α-B, +3.6% shear strain between [1-100] and [0001] by PBEsol => mean NN distance 1.720 Å, min. B–1NN distance 1.643 Å, longest center-to-vertex distance in the B coordination polyhedron 1.993 Å
ReSTe in F-43m, no. 216, +1.5% biaxial strain in the (001) plane, other dimensions held by PBE => mean NN distance 2.514 Å, min. Te–1NN distance 2.846 Å, longest center-to-vertex distance in the Te coordination polyhedron 2.859 Å
NbWAl10 in R-3, +2% uniaxial strain along [0001], other dimensions held by r²SCAN => mean NN distance 2.742 Å, min. Al–1NN distance 2.731 Å, longest center-to-vertex distance in the Al coordination polyhedron 2.909 Å
AlVO2Se2 in Cmmm, no. 65, on the lattice of AlTaO2Se2 by PBEsol => mean NN distance 2.138 Å, mean distance between the vanadium site and the 4 closest atoms 2.076 Å
Zr3GeO8 in Cmmm, on the lattice of Sn3GeO8 by PBE => mean NN distance 1.987 Å, mean distance between the zirconium site and the 6 closest atoms 2.092 Å
Nb5P6 in P63/mcm, no. 193, +1.5% biaxial strain in the (0001) plane, other dimensions held by PBEsol => mean NN distance 2.503 Å, min. Nb–1NN distance 2.503 Å, longest center-to-vertex distance in the Nb coordination polyhedron 2.581 Å
Mo2SeTe3 in P3m1, no. 156, +1.6% uniaxial strain along [0001], other dimensions held by rev-vdW-DF2 => mean NN distance 2.673 Å, min. Se–1NN distance 2.570 Å, longest center-to-vertex distance in the Se coordination polyhedron 2.570 Å
Zn2SSe in P3m1, no. 156, +3% biaxial strain in the (0001) plane, other dimensions held by PBEsol => mean NN distance 2.396 Å, min. Zn–1NN distance 2.345 Å, longest center-to-vertex distance in the Zn coordination polyhedron 2.479 Å
Ga2AlPAs2 in Imm2, no. 44, +2.4% uniaxial strain along [001], other dimensions held by PBE => mean NN distance 2.442 Å, min. P–1NN distance 2.414 Å, longest center-to-vertex distance in the P coordination polyhedron 2.423 Å
GeHf2O6 in C2, no. 5 by PBEsol (remark: doubtful) => mean NN distance 1.825 Å
Mg2CeCu9 in P63/mmc, -3% biaxial strain in the (11-20) plane, other dimensions held by LDA => mean NN distance 2.437 Å, min. Ce–1NN distance 2.753 Å, longest center-to-vertex distance in the Ce coordination polyhedron 3.330 Å
WMoRu2Co4 in Amm2, no. 38, +3% biaxial strain in the (001) plane, other dimensions held by PBEsol => mean NN distance 2.546 Å, min. Co–1NN distance 2.534 Å, longest center-to-vertex distance in the Co coordination polyhedron 2.697 Å
TeMoO6, isolated sheet, on the lattice of WMoO6 by LDA (remark: doubtful) => mean NN distance 1.828 Å, vertical height h between the lowest and highest atoms 6.369 Å, mean distance between the tellurium site and the 5 closest atoms 1.918 Å
HgZnTe2 in P-4m2, no. 115, -2.25% uniaxial strain along [110], other dimensions held by PBEsol => mean NN distance 2.666 Å, min. Zn–1NN distance 2.626 Å, longest center-to-vertex distance in the Zn coordination polyhedron 2.626 Å
HfTi2N3 in I4/mmm, +2.25% biaxial strain in the (001) plane, other dimensions held by PBE => mean NN distance 2.116 Å, min. Hf–1NN distance 2.207 Å, longest center-to-vertex distance in the Hf coordination polyhedron 2.235 Å
Hf3Al3C5 in P63/mmc, +2% biaxial strain in the (0001) plane, other dimensions held by r²SCAN => mean NN distance 2.153 Å, min. C–1NN distance 1.954 Å, longest center-to-vertex distance in the C coordination polyhedron 2.382 Å
HfZrTiSiO8 in I-4m2, no. 119, +1.6% biaxial strain in the (001) plane, other dimensions held by PBE => mean NN distance 1.810 Å, min. Ti–1NN distance 1.813 Å, longest center-to-vertex distance in the Ti coordination polyhedron 1.813 Å
CsPbF3 in Pm-3m, no. 221, on the lattice of CsCaF3 by PBEsol => mean NN distance 2.434 Å, mean distance between the lead site and the 6 closest atoms 2.248 Å
HfZrO4 in Cmmm, no. 65, -3% biaxial strain in the (001) plane, other dimensions held by PBEsol => mean NN distance 2.028 Å, min. O–1NN distance 2.016 Å, longest center-to-vertex distance in the O coordination polyhedron 2.066 Å
TaWS2Se2 in P3m1, no. 156, +1.5% biaxial strain in the (0001) plane, other dimensions held by r2SCAN+rVV10 => mean NN distance 2.491 Å, min. W–1NN distance 2.443 Å, longest center-to-vertex distance in the W coordination polyhedron 2.552 Å
Na3PO4 in I-42m, no. 121, on the lattice of Na3VO4 by PBE => mean NN distance 1.887 Å, mean distance between the phosphorus site and the 4 closest atoms 1.575 Å
Li2GeMoO6 in R-3, +3% shear strain between [11-20] and [1-100] by PBEsol => mean NN distance 1.903 Å, min. O–1NN distance 1.875 Å, longest center-to-vertex distance in the O coordination polyhedron 1.985 Å
YReFe2Si2 in Cmmm, on the lattice of YReRu2Si2 by PBE => mean NN distance 2.553 Å, mean distance between the iron site and the 8 closest atoms 2.601 Å
Bi3InN4 in I4/mmm, no. 139, on the lattice of Y3InN4 by PBEsol => mean NN distance 2.338 Å, mean distance between the bismuth site and the 6 closest atoms 2.429 Å